Relaxed structures from a DFT study of Cu substituting for Si at the coincidence interface of B20 CoSi(001) with Ti-terminated TiN(111)

They can include metastable forms and reference structures, such as a clean host or a free molecule. Learned potentials proposed many of the starting structures, and made any amorphous part.

A slab (Co72CuN45Si71Ti60, net moment 10.3 μB), relaxed in r2SCAN with the first 54 atoms held:
249
Lattice="8.7644 0 0 -4.3822 13.1466 0 0 0 34.04" pbc="T T F"
N 2.917 3.534 12.516
N 0.014 3.611 12.501
N -1.472 6.168 12.519
N 1.44 6.208 12.533
N 4.38 0.949 12.618
N 1.45 0.997 12.553
N 7.294 0.954 12.572
N 5.823 3.569 12.569
N 4.365 6.162 12.551
N -0.006 8.824 12.609
N 2.901 8.774 12.597
N 5.819 8.817 12.614
N -1.475 11.44 12.634
N 4.403 11.509 12.608
N 1.457 11.472 12.668
Ti 7.329 2.768 13.596
Ti 2.895 5.268 13.582
Ti 2.973 10.552 13.641
Ti 0.004 0.122 13.714
Ti 2.877 0.099 13.688
Ti -0.015 5.352 13.735
Ti -1.472 7.897 13.672
Ti 5.854 0.094 13.85
Ti 4.371 2.693 13.777
Ti 1.453 2.789 13.754
Ti 5.835 5.296 13.75
Ti 1.444 7.903 13.841
Ti 4.337 7.865 13.765
Ti -2.953 10.542 13.784
Ti -0.01 10.596 13.877
Si 2.731 1.835 15.731
Co -0.924 4.048 15.664
Co 3.558 4.154 15.66
Si 2.69 6.474 15.738
Si 6.923 1.785 15.807
Si -1.687 6.347 15.753
Co -0.784 8.612 15.798
Co 3.519 8.699 15.791
Co -0.718 12.825 15.825
Co 3.406 12.785 15.813
Si -1.666 10.73 15.935
Si 2.469 10.727 15.968
Si 1.313 4.169 16.13
Si -3.056 12.839 16.119
Si 5.69 4.057 16.34
Si 5.723 8.518 16.328
Co 0.435 1.923 16.429
Co 0.453 6.366 16.543
Co 4.849 6.366 16.525
Si 1.326 8.508 16.544
Co 4.838 10.729 16.612
Si 1.307 12.811 16.645
Co 4.795 1.92 16.656
Co 0.402 10.696 16.824
Ti -0.01 0.081 6.525
Ti 2.912 0.08 6.527
Ti 5.834 0.082 6.527
Ti 1.451 2.716 6.506
Ti 4.373 2.715 6.508
Ti 7.296 2.717 6.51
Ti -0.01 5.357 6.502
Ti 2.911 5.357 6.504
Ti 5.835 5.36 6.505
Ti -1.471 7.991 6.52
Ti 1.449 7.992 6.52
Ti 4.374 7.991 6.52
Ti -2.931 10.608 6.531
Ti -0.011 10.607 6.534
Ti 2.913 10.61 6.536
N -0.01 1.831 7.635
N 2.916 1.831 7.636
N 5.833 1.831 7.638
N -1.472 4.468 7.623
N 1.453 4.468 7.624
N 4.373 4.469 7.624
N -0.011 7.105 7.639
N 2.912 7.104 7.637
N 5.833 7.106 7.642
N -1.47 9.73 7.661
N 1.451 9.73 7.662
N 4.371 9.729 7.66
N 2.91 12.35 7.658
N -2.928 12.35 7.658
N -0.009 12.35 7.66
Ti -0.012 3.582 8.833
Ti 2.917 3.58 8.838
Ti 5.832 3.575 8.835
Ti -1.471 6.214 8.845
Ti 1.453 6.214 8.834
Ti 4.37 6.211 8.841
Ti 4.373 0.946 8.862
Ti 7.293 0.949 8.858
Ti 1.454 0.953 8.853
Ti -2.93 8.847 8.875
Ti -0.011 8.845 8.874
Ti 2.909 8.843 8.872
Ti -1.464 11.472 8.884
Ti 1.45 11.469 8.883
Ti 4.373 11.471 8.874
N -0.009 0.074 10.124
N 2.921 0.064 10.126
N 5.829 0.068 10.136
N 1.457 2.704 10.092
N 4.378 2.697 10.097
N 7.291 2.704 10.094
N -0.01 5.345 10.091
N 2.914 5.334 10.084
N 5.83 5.337 10.091
N -1.475 7.966 10.121
N 1.448 7.971 10.124
N 4.372 7.966 10.118
N -2.929 10.59 10.139
N 2.908 10.589 10.141
N -0.009 10.589 10.151
Ti 0.006 1.829 11.339
Ti 1.438 4.448 11.306
Ti 4.392 4.443 11.346
Ti -1.482 4.471 11.341
Ti 2.917 1.825 11.356
Ti 5.827 1.812 11.358
Ti -0.004 7.092 11.363
Ti 2.906 7.094 11.361
Ti 5.819 7.078 11.368
Ti -1.464 9.723 11.417
Ti 1.437 9.722 11.421
Ti 4.372 9.714 11.395
Ti -2.937 12.325 11.366
Ti 0.008 12.326 11.438
Ti 2.908 12.355 11.401
Co 2.559 0.957 17.849
Co -1.784 5.372 17.842
Co 2.592 5.377 17.802
Co 7.018 0.998 17.944
Si -0.876 3.222 17.879
Si 3.452 3.243 17.883
Si -0.893 7.611 17.941
Si 3.507 7.629 17.926
Co -1.81 9.734 17.966
Co 2.613 9.763 18.011
Si -0.922 12.005 18.042
Si 3.508 11.985 18.014
Si 0.463 1.038 18.705
Si 0.473 5.4 18.672
Si 4.84 5.407 18.675
Si 4.835 1.045 18.782
Co 1.343 3.156 18.757
Co 5.738 3.174 18.788
Co 1.358 7.54 18.808
Co 5.729 7.535 18.797
Si 4.842 9.794 18.774
Si 0.468 9.783 18.864
Co -3.041 11.93 18.861
Co 1.353 11.944 18.906
Co -0.847 4.102 20.043
Co 3.52 4.099 20.037
Si 2.643 1.866 20.125
Si 7.044 1.871 20.143
Si -1.728 6.22 20.115
Si 2.663 6.225 20.105
Co -0.862 8.45 20.105
Co 3.535 8.461 20.1
Co -0.868 12.88 20.129
Co 3.544 12.878 20.126
Si -1.726 10.614 20.19
Si 2.666 10.621 20.204
Si 1.284 4.04 20.917
Si 5.661 4.05 20.924
Co 0.416 1.917 21.011
Co 4.793 1.916 21.01
Co 0.415 6.263 20.987
Co 4.792 6.277 20.988
Si 1.296 8.411 20.968
Si 5.67 8.414 20.958
Co 4.804 10.671 21.035
Si -3.101 12.821 20.985
Si 1.279 12.812 21.003
Co 0.411 10.659 21.078
Co 2.598 0.998 22.292
Co 6.976 0.988 22.298
Si -0.909 3.234 22.32
Si 3.471 3.236 22.323
Co 2.581 5.354 22.258
Co 6.97 5.354 22.268
Si -0.905 7.594 22.335
Si 3.479 7.598 22.341
Co -1.796 9.736 22.309
Co 2.605 9.741 22.315
Si -0.906 11.989 22.372
Si 3.477 11.984 22.367
Si 0.455 5.409 23.149
Si 4.835 5.428 23.139
Co 1.318 7.51 23.113
Si 0.461 1.049 23.157
Si 4.842 1.05 23.159
Co 1.338 3.187 23.204
Co 5.71 3.189 23.197
Co 5.723 7.547 23.198
Si 0.496 9.754 23.238
Si 4.852 9.819 23.169
Co 1.353 11.946 23.245
Co -3.053 11.961 23.226
Co -0.871 4.096 24.466
Co 3.512 4.148 24.463
Si -1.743 6.24 24.549
Co -0.93 8.485 24.468
Co 3.611 8.498 24.465
Co -0.857 12.902 24.481
Co 3.527 12.887 24.488
Si 2.638 1.884 24.558
Si 7.019 1.876 24.556
Si 2.586 6.326 24.596
Si -1.745 10.639 24.563
Si 2.609 10.563 24.628
Co 0.391 1.904 25.376
Co 4.77 1.914 25.373
Si 1.268 4.058 25.368
Si 5.642 4.063 25.361
Co 0.364 6.194 25.376
Co 4.765 6.281 25.373
Si 5.667 8.444 25.377
Cu 1.31 8.456 25.359
Co 4.78 10.688 25.395
Co 0.354 10.751 25.4
Si -3.106 12.829 25.38
Si 1.273 12.84 25.383
Co 2.64 0.987 26.66
Co 7.026 0.981 26.661
Co -1.755 5.338 26.654
Co 2.641 5.344 26.669
Co -1.729 9.748 26.666
Si -0.834 7.604 26.814
Si 3.452 7.613 26.846
Co 2.725 9.8 26.775
Si -0.873 3.201 26.928
Si 3.511 3.208 26.928
Si -0.872 11.997 26.926
Si 3.517 11.986 26.957
Si 0.498 0.975 27.546
Si 4.881 0.989 27.544
Co 1.319 3.137 27.495
Co 5.699 3.153 27.488
Si 4.873 5.354 27.538
Co 5.703 7.532 27.483
Si 0.551 9.696 27.469
Co -3.045 11.932 27.506
Co 1.31 11.935 27.509
Si 0.484 5.315 27.551
Co 1.307 7.465 27.637
Si 4.915 9.756 27.57

A slab (Co72CuN45Si71Ti60, net moment 7.8 μB), relaxed in r2SCAN with the first 54 atoms held:
249
Lattice="8.7644 0 0 -4.3822 13.1466 0 0 0 34.04" pbc="T T F"
N 2.917 3.534 12.516
N 0.014 3.611 12.501
N -1.472 6.168 12.519
N 1.44 6.208 12.533
N 4.38 0.949 12.618
N 1.45 0.997 12.553
N 7.294 0.954 12.572
N 5.823 3.569 12.569
N 4.365 6.162 12.551
N -0.006 8.824 12.609
N 2.901 8.774 12.597
N 5.819 8.817 12.614
N -1.475 11.44 12.634
N 4.403 11.509 12.608
N 1.457 11.472 12.668
Ti 7.329 2.768 13.596
Ti 2.895 5.268 13.582
Ti 2.973 10.552 13.641
Ti 0.004 0.122 13.714
Ti 2.877 0.099 13.688
Ti -0.015 5.352 13.735
Ti -1.472 7.897 13.672
Ti 5.854 0.094 13.85
Ti 4.371 2.693 13.777
Ti 1.453 2.789 13.754
Ti 5.835 5.296 13.75
Ti 1.444 7.903 13.841
Ti 4.337 7.865 13.765
Ti -2.953 10.542 13.784
Ti -0.01 10.596 13.877
Si 2.731 1.835 15.731
Co -0.924 4.048 15.664
Co 3.558 4.154 15.66
Si 2.69 6.474 15.738
Si 6.923 1.785 15.807
Si -1.687 6.347 15.753
Co -0.784 8.612 15.798
Co 3.519 8.699 15.791
Co -0.718 12.825 15.825
Co 3.406 12.785 15.813
Si -1.666 10.73 15.935
Si 2.469 10.727 15.968
Si 1.313 4.169 16.13
Si -3.056 12.839 16.119
Si 5.69 4.057 16.34
Si 5.723 8.518 16.328
Co 0.435 1.923 16.429
Co 0.453 6.366 16.543
Co 4.849 6.366 16.525
Si 1.326 8.508 16.544
Co 4.838 10.729 16.612
Si 1.307 12.811 16.645
Co 4.795 1.92 16.656
Co 0.402 10.696 16.824
Cu -0.009 3.653 4.637
Ti -0.01 0.088 6.519
Ti 2.909 0.076 6.524
Ti 5.837 0.077 6.525
Ti 1.453 2.716 6.519
Ti 4.373 2.718 6.506
Ti 7.295 2.717 6.522
Ti -0.01 5.364 6.518
Ti 2.901 5.354 6.493
Ti 5.846 5.357 6.494
Ti -1.473 7.99 6.518
Ti 1.451 7.991 6.518
Ti 4.374 7.995 6.517
Ti -2.931 10.604 6.528
Ti -0.01 10.61 6.532
Ti 2.912 10.606 6.533
N -0.01 1.83 7.636
N 2.925 1.824 7.638
N 5.824 1.824 7.64
N -1.473 4.469 7.628
N 1.454 4.469 7.629
N 4.373 4.475 7.615
N -0.011 7.12 7.646
N 2.915 7.102 7.633
N 5.831 7.103 7.638
N -1.469 9.729 7.66
N 1.45 9.729 7.662
N 4.371 9.729 7.66
N -2.931 12.348 7.654
N 2.913 12.348 7.655
N -0.009 12.352 7.66
Ti -0.013 3.581 8.841
Ti 2.92 3.579 8.838
Ti 5.829 3.575 8.836
Ti -1.471 6.216 8.847
Ti 1.453 6.217 8.835
Ti 4.37 6.21 8.836
Ti 4.373 0.947 8.859
Ti 7.293 0.947 8.859
Ti 1.454 0.951 8.854
Ti -2.931 8.848 8.873
Ti -0.011 8.845 8.874
Ti 2.91 8.843 8.87
Ti -1.465 11.472 8.884
Ti 1.451 11.469 8.882
Ti 4.373 11.471 8.872
N -0.009 0.072 10.123
N 2.92 0.062 10.126
N 5.829 0.067 10.136
N 1.458 2.703 10.094
N 4.378 2.696 10.097
N 7.289 2.704 10.096
N -0.009 5.347 10.093
N 2.915 5.334 10.082
N 5.829 5.337 10.089
N -1.475 7.968 10.121
N 1.448 7.973 10.124
N 4.372 7.965 10.117
N -2.929 10.59 10.139
N 2.909 10.589 10.139
N -0.009 10.59 10.152
Ti 0.006 1.829 11.34
Ti 1.438 4.447 11.305
Ti 4.393 4.443 11.344
Ti -1.482 4.471 11.341
Ti 2.917 1.825 11.355
Ti 5.827 1.812 11.357
Ti -0.004 7.092 11.363
Ti 2.906 7.093 11.361
Ti 5.818 7.078 11.367
Ti -1.464 9.723 11.416
Ti 1.437 9.722 11.421
Ti 4.372 9.714 11.395
Ti -2.938 12.326 11.365
Ti 0.008 12.326 11.437
Ti 2.909 12.355 11.4
Co 2.558 0.958 17.848
Co -1.782 5.373 17.843
Co 2.592 5.375 17.804
Co 7.019 0.998 17.944
Si -0.875 3.223 17.88
Si 3.454 3.243 17.884
Si -0.892 7.61 17.941
Si 3.506 7.627 17.927
Co -1.811 9.732 17.966
Co 2.615 9.761 18.01
Si -0.923 12.006 18.041
Si 3.509 11.986 18.013
Si 0.465 1.039 18.706
Si 0.473 5.402 18.676
Si 4.841 5.405 18.676
Si 4.835 1.047 18.782
Co 1.344 3.159 18.76
Co 5.739 3.174 18.787
Co 1.358 7.538 18.811
Co 5.729 7.533 18.799
Si 4.842 9.792 18.773
Si 0.468 9.78 18.858
Co -3.042 11.931 18.859
Co 1.355 11.948 18.903
Co -0.843 4.099 20.046
Co 3.521 4.098 20.039
Si 2.642 1.869 20.128
Si 7.046 1.873 20.145
Si -1.722 6.219 20.115
Si 2.662 6.22 20.113
Co -0.862 8.449 20.106
Co 3.536 8.456 20.105
Co -0.871 12.884 20.126
Co 3.542 12.881 20.127
Si -1.733 10.613 20.185
Si 2.669 10.622 20.196
Si 1.288 4.045 20.926
Si 5.665 4.047 20.924
Co 0.423 1.915 21.011
Co 4.79 1.917 21.011
Co 0.419 6.274 20.991
Co 4.795 6.27 20.99
Si 1.294 8.407 20.97
Si 5.672 8.409 20.961
Co 0.41 10.668 21.047
Co 4.801 10.666 21.036
Si -3.102 12.82 20.986
Si 1.279 12.825 20.999
Co 2.594 1 22.299
Co 6.978 1 22.298
Si -0.908 3.228 22.318
Si 3.474 3.231 22.335
Co 2.599 5.354 22.274
Co 6.972 5.359 22.263
Si -0.904 7.59 22.338
Si 3.483 7.59 22.338
Co -1.784 9.736 22.303
Co 2.6 9.736 22.305
Si -0.91 11.997 22.359
Si 3.478 11.995 22.356
Si 0.466 5.417 23.141
Si 4.844 5.408 23.145
Si 4.846 1.049 23.169
Si 0.46 1.051 23.17
Co 1.339 3.186 23.211
Co 5.716 3.176 23.195
Co 5.718 7.546 23.205
Co 1.338 7.551 23.208
Si 0.466 9.794 23.164
Si 4.851 9.793 23.159
Co -3.044 11.947 23.223
Co 1.334 11.949 23.223
Co -0.858 4.111 24.426
Co 3.534 4.107 24.49
Co -0.846 8.482 24.48
Co 3.538 8.484 24.475
Co -0.851 12.882 24.489
Co 3.536 12.868 24.476
Si 2.635 1.875 24.574
Si 7.038 1.895 24.61
Si -1.742 6.232 24.558
Si 2.641 6.23 24.551
Si -1.735 10.626 24.56
Si 2.65 10.629 24.558
Co 0.402 1.881 25.373
Co 4.771 1.899 25.395
Si 1.193 4.047 25.404
Si 5.701 4.051 25.356
Co 0.389 6.288 25.366
Co 4.775 6.274 25.366
Si 1.284 8.429 25.362
Si 5.665 8.42 25.365
Co 0.396 10.65 25.37
Co 4.787 10.648 25.368
Si -3.105 12.816 25.37
Si 1.274 12.81 25.372
Co 2.653 9.72 26.648
Co 7.012 0.892 26.66
Co 2.637 0.966 26.681
Co 2.635 5.34 26.653
Co -1.723 5.359 26.682
Co -1.735 9.717 26.652
Si 3.484 3.205 26.947
Si -0.848 7.584 26.947
Si 3.528 7.573 26.921
Si 3.517 11.929 26.924
Si -0.865 11.958 26.923
Co 5.72 3.183 27.446
Si 0.448 0.925 27.485
Si 4.882 0.933 27.549
Co 1.243 3.148 27.477
Si 4.879 5.367 27.538
Co 1.346 7.536 27.475
Co 5.714 7.526 27.488
Si 0.508 9.717 27.533
Si 4.887 9.721 27.534
Co -3.054 11.89 27.483
Co 1.32 11.877 27.488
Si 0.49 5.397 27.556

A slab (Co72CuN45Si71Ti60, net moment 8.4 μB), relaxed in r2SCAN with the first 54 atoms held:
249
Lattice="8.7644 0 0 -4.3822 13.1466 0 0 0 34.04" pbc="T T F"
N 2.917 3.534 12.516
N 0.014 3.611 12.501
N -1.472 6.168 12.519
N 1.44 6.208 12.533
N 4.38 0.949 12.618
N 1.45 0.997 12.553
N 7.294 0.954 12.572
N 5.823 3.569 12.569
N 4.365 6.162 12.551
N -0.006 8.824 12.609
N 2.901 8.774 12.597
N 5.819 8.817 12.614
N -1.475 11.44 12.634
N 4.403 11.509 12.608
N 1.457 11.472 12.668
Ti 7.329 2.768 13.596
Ti 2.895 5.268 13.582
Ti 2.973 10.552 13.641
Ti 0.004 0.122 13.714
Ti 2.877 0.099 13.688
Ti -0.015 5.352 13.735
Ti -1.472 7.897 13.672
Ti 5.854 0.094 13.85
Ti 4.371 2.693 13.777
Ti 1.453 2.789 13.754
Ti 5.835 5.296 13.75
Ti 1.444 7.903 13.841
Ti 4.337 7.865 13.765
Ti -2.953 10.542 13.784
Ti -0.01 10.596 13.877
Si 2.731 1.835 15.731
Co -0.924 4.048 15.664
Co 3.558 4.154 15.66
Si 2.69 6.474 15.738
Si 6.923 1.785 15.807
Si -1.687 6.347 15.753
Co -0.784 8.612 15.798
Co 3.519 8.699 15.791
Co -0.718 12.825 15.825
Co 3.406 12.785 15.813
Si -1.666 10.73 15.935
Si 2.469 10.727 15.968
Si 1.313 4.169 16.13
Si -3.056 12.839 16.119
Si 5.69 4.057 16.34
Si 5.723 8.518 16.328
Co 0.435 1.923 16.429
Co 0.453 6.366 16.543
Co 4.849 6.366 16.525
Si 1.326 8.508 16.544
Co 4.838 10.729 16.612
Si 1.307 12.811 16.645
Co 4.795 1.92 16.656
Co 0.402 10.696 16.824
Ti -0.01 0.081 6.525
Ti 2.912 0.08 6.527
Ti 5.834 0.082 6.527
Ti 1.451 2.716 6.506
Ti 4.373 2.715 6.508
Ti 7.296 2.717 6.51
Ti -0.01 5.357 6.502
Ti 2.911 5.357 6.504
Ti 5.835 5.36 6.505
Ti -1.471 7.991 6.52
Ti 1.449 7.992 6.52
Ti 4.374 7.991 6.52
Ti -2.931 10.608 6.531
Ti -0.01 10.608 6.534
Ti 2.913 10.61 6.536
N -0.01 1.831 7.635
N 2.916 1.831 7.636
N 5.833 1.831 7.638
N -1.472 4.468 7.623
N 1.453 4.468 7.624
N 4.373 4.469 7.624
N -0.011 7.105 7.639
N 2.912 7.104 7.637
N 5.833 7.106 7.642
N -1.47 9.73 7.661
N 1.451 9.73 7.662
N 4.371 9.729 7.66
N 2.91 12.35 7.658
N -2.928 12.35 7.658
N -0.009 12.35 7.66
Ti -0.012 3.582 8.833
Ti 2.917 3.58 8.838
Ti 5.832 3.575 8.835
Ti -1.471 6.214 8.845
Ti 1.453 6.214 8.834
Ti 4.37 6.211 8.841
Ti 4.373 0.946 8.862
Ti 7.293 0.949 8.858
Ti 1.454 0.953 8.853
Ti -2.93 8.847 8.875
Ti -0.011 8.845 8.874
Ti 2.909 8.843 8.872
Ti -1.464 11.472 8.884
Ti 1.45 11.469 8.883
Ti 4.373 11.471 8.874
N -0.009 0.074 10.124
N 2.921 0.064 10.126
N 5.829 0.068 10.136
N 1.457 2.704 10.092
N 4.378 2.697 10.097
N 7.291 2.704 10.094
N -0.01 5.345 10.091
N 2.914 5.334 10.084
N 5.83 5.337 10.091
N -1.475 7.966 10.121
N 1.448 7.971 10.124
N 4.372 7.966 10.118
N -2.929 10.59 10.139
N 2.908 10.589 10.141
N -0.009 10.589 10.151
Ti 0.006 1.829 11.339
Ti 1.438 4.448 11.306
Ti 4.392 4.443 11.346
Ti -1.482 4.471 11.341
Ti 2.917 1.825 11.356
Ti 5.827 1.812 11.358
Ti -0.004 7.092 11.363
Ti 2.906 7.094 11.361
Ti 5.819 7.078 11.368
Ti -1.464 9.723 11.417
Ti 1.437 9.722 11.421
Ti 4.372 9.714 11.395
Ti -2.937 12.325 11.366
Ti 0.008 12.326 11.438
Ti 2.908 12.355 11.401
Co 2.56 0.958 17.847
Co -1.783 5.375 17.844
Co 2.593 5.377 17.805
Co 7.019 0.998 17.943
Si -0.875 3.224 17.879
Si 3.455 3.245 17.883
Si -0.892 7.61 17.943
Si 3.506 7.627 17.929
Co -1.811 9.73 17.966
Co 2.616 9.761 18.011
Si -0.923 12.004 18.041
Si 3.509 11.985 18.012
Si 0.465 1.038 18.702
Si 0.473 5.405 18.677
Si 4.841 5.407 18.677
Si 4.836 1.046 18.779
Co 1.345 3.161 18.757
Co 5.74 3.176 18.787
Co 1.358 7.539 18.813
Co 5.727 7.534 18.803
Si 4.841 9.792 18.775
Si 0.468 9.778 18.858
Co -3.042 11.929 18.857
Co 1.355 11.946 18.902
Co -0.844 4.101 20.044
Co 3.52 4.102 20.037
Si 2.645 1.869 20.119
Si 7.047 1.875 20.14
Si -1.724 6.22 20.12
Si 2.663 6.226 20.115
Co -0.865 8.45 20.11
Co 3.537 8.459 20.11
Co -0.87 12.881 20.124
Co 3.543 12.879 20.123
Si -1.736 10.609 20.187
Si 2.669 10.621 20.199
Si 1.291 4.052 20.921
Si 5.667 4.054 20.925
Co 0.426 1.919 21.003
Co 4.786 1.918 21.004
Co 0.416 6.276 20.991
Co 4.796 6.276 20.992
Si 1.293 8.407 20.976
Si 5.671 8.41 20.971
Co 0.407 10.661 21.047
Co 4.803 10.666 21.043
Si -3.102 12.818 20.974
Si 1.279 12.82 20.995
Co 2.592 0.99 22.289
Co 6.986 1 22.283
Si -0.906 3.235 22.317
Si 3.477 3.24 22.319
Co -1.783 5.361 22.274
Co 2.604 5.365 22.272
Si -0.908 7.591 22.345
Co -1.788 9.733 22.316
Co 2.603 9.739 22.309
Si 3.487 7.598 22.353
Si -0.907 11.987 22.355
Si 3.476 11.993 22.355
Si 0.454 1.048 23.146
Si 4.85 1.045 23.148
Si 0.466 5.415 23.136
Si 4.85 5.421 23.144
Co 1.335 3.18 23.192
Co 5.719 3.183 23.191
Co 1.334 7.549 23.21
Co 5.718 7.564 23.232
Si 0.467 9.792 23.172
Si 4.848 9.796 23.177
Co 1.333 11.945 23.217
Co -3.036 11.955 23.224
Si 2.648 1.879 24.549
Co -0.843 4.106 24.465
Co 3.538 4.106 24.47
Co -0.851 8.482 24.486
Co 3.541 8.492 24.506
Co -0.851 12.886 24.472
Co 3.529 12.875 24.482
Si 7.024 1.865 24.552
Si -1.742 6.24 24.556
Si 2.651 6.246 24.553
Si -1.745 10.617 24.578
Si 2.643 10.627 24.57
Si -3.106 12.849 25.34
Co 0.396 1.904 25.364
Co 4.783 1.882 25.367
Si 5.663 4.033 25.356
Si 1.283 4.05 25.357
Co 0.393 6.259 25.373
Co 4.781 6.26 25.376
Si 1.266 8.402 25.368
Co 0.384 10.665 25.376
Co 4.793 10.688 25.375
Si 1.283 12.808 25.371
Si 5.636 8.438 25.454
Co 2.646 0.965 26.648
Co -1.734 5.311 26.645
Co 2.65 5.339 26.649
Co 2.528 9.707 26.643
Co 7.036 0.949 26.664
Co -1.717 9.737 26.671
Si -0.856 3.184 26.932
Si 3.523 3.188 26.914
Si -0.883 7.57 26.919
Si 3.509 7.602 26.931
Si 3.489 11.912 26.889
Si -0.866 11.962 26.923
Co -3.057 11.915 27.436
Si 0.505 0.985 27.524
Si 4.885 0.953 27.538
Co 1.335 3.142 27.48
Co 5.713 3.111 27.479
Si 0.502 5.329 27.534
Si 4.875 5.288 27.528
Co 5.725 7.407 27.529
Co 1.3 7.496 27.503
Si 0.444 9.707 27.549
Co 1.308 11.888 27.497
Cu 4.761 9.631 27.6
